compound, symmetry, case, method, remark, theoretical E_g [eV]
Mg₃TiRh₄(10-10) surface, R-3m, 5.0 Å thin film, HSE06, -, 0.00
CaYIr, -, "thin (110)-oriented layer, film thickness ~7 Å", N12-SX, doubtful: the gap is so narrow that the bands may be crossed or inverted, 0.08